Simulation summary

| Formula | Symmetry | Case | Theory | Remark | ¹⁷⁷Hf principal hyperfine coupling constant (smallest in magnitude) [MHz] | ¹⁷⁷Hf principal hyperfine coupling constant (middle by magnitude) [MHz] | ¹⁷⁷Hf HFC principal value A$_{ii}$ (greatest in magnitude) [MHz] |
|---|---|---|---|---|---|---|---|
| monoclinic HfO$_{2}$ | P2$_{1}$/c | Nb$_\text{Hf}$, charge 0, spin 1/2, about C1 symmetry, nucleus: Hf with 7 O at 2.04 to 2.24 Å, 3.41 Å from the atom with the most spin | HSE06 hybrid DFT | hardly checked against measurements for such a metal; the isotropic part lacks core polarization | 19.8 | 20.6 | 21.7 |